Computed values

tetragonal NbCs2I5Br [I4mm]; r²SCAN+rVV10; electron density of states mass 2.0 m_e; effective density of conduction states at 300 K 7.3e+19 per cm³; distance to the next conduction band of its spin 0.07 eV; hole mass 7.5 m_e; hole density of states mass 5.5 m_e; effective density of valence states at 300 K 3.3e+20 per cm³
LiMgHgBi [F-43m]; r²SCAN; electron density of states mass 1.8 m_e; effective density of conduction states at 300 K 5.9e+19 per cm³; distance to the next conduction band 0.78 eV; hole mass 0.10 m_e; hole density of states mass 0.60 m_e; effective density of valence states at 300 K 1.2e+19 per cm³
Na3BiNp2Se6 [C2/m]; r²SCAN+rVV10; electron density of states mass 2.0 m_e; effective density of conduction states at 300 K 7.1e+19 per cm³; distance to the next conduction band of its spin 0.02 eV; hole mass 11 m_e; hole density of states mass 14 m_e; effective density of valence states at 300 K 1.3e+21 per cm³
BaTeS2 [Imm2]; r²SCAN+rVV10; electron density of states mass 2.3 m_e; effective density of conduction states at 300 K 8.6e+19 per cm³; distance to the next conduction band 0.56 eV; hole mass 0.62 m_e; hole density of states mass 0.68 m_e; effective density of valence states at 300 K 1.4e+19 per cm³
Tl2Ba3PuO9 [P-3m1]; r²SCAN; electron density of states mass 0.96 m_e; effective density of conduction states at 300 K 2.3e+19 per cm³; distance to the next conduction band of its spin 0.32 eV; distance to the conduction bottom of the other spin 0.58 eV; hole mass 5.4 m_e; hole density of states mass 3.0 m_e
monoclinic RuPtLi4O6 [C2]; r²SCAN; electron density of states mass 6.3 m_e; effective density of conduction states at 300 K 4e+20 per cm³; distance to the next conduction band of its spin 0.12 eV; hole mass 8.9 m_e; hole density of states mass 8.7 m_e; effective density of valence states at 300 K 6.4e+20 per cm³
triclinic W2MgLi2O8 [P-1]; r²SCAN; electron density of states mass 8.2 m_e; effective density of conduction states at 300 K 5.9e+20 per cm³; distance to the next conduction band 0.20 eV; hole mass 3.5 m_e; hole density of states mass 5.8 m_e; effective density of valence states at 300 K 3.5e+20 per cm³
CaPdSeO6 [P312]; r²SCAN; electron density of states mass 5.8 m_e; effective density of conduction states at 300 K 3.5e+20 per cm³; distance to the next conduction band 0.32 eV; hole mass 5.3 m_e; hole density of states mass 7.9 m_e; effective density of valence states at 300 K 5.6e+20 per cm³
trigonal OsAgLiBr6 [P-31c]; r²SCAN+rVV10; electron density of states mass 5.3 m_e; effective density of conduction states at 300 K 3.1e+20 per cm³; distance to the next conduction band of its spin 0.02 eV; hole mass 3.5 m_e; hole density of states mass 3.4 m_e; effective density of valence states at 300 K 1.6e+20 per cm³
rhombohedral Rb6PoO6 [R-3]; r²SCAN; electron density of states mass 0.53 m_e; effective density of conduction states at 300 K 9.7e+18 per cm³; distance to the next conduction band 1.77 eV; hole mass 11 m_e; hole density of states mass 19 m_e; effective density of valence states at 300 K 2.1e+21 per cm³
tetragonal LiP7 [I41/acd]; r²SCAN; electron density of states mass 5.9 m_e; effective density of conduction states at 300 K 3.6e+20 per cm³; distance to the next conduction band 0.00 eV; hole mass 2.6 m_e; hole density of states mass 4.8 m_e; effective density of valence states at 300 K 2.7e+20 per cm³
cubic UGdBa2O6 [Fm-3m]; r²SCAN+U; electron density of states mass 5.9 m_e; effective density of conduction states at 300 K 3.6e+20 per cm³; distance to the next conduction band of its spin 0.00 eV; distance to the conduction bottom of the other spin 0.17 eV; hole density of states mass 34 m_e; effective density of valence states at 300 K 5e+21 per cm³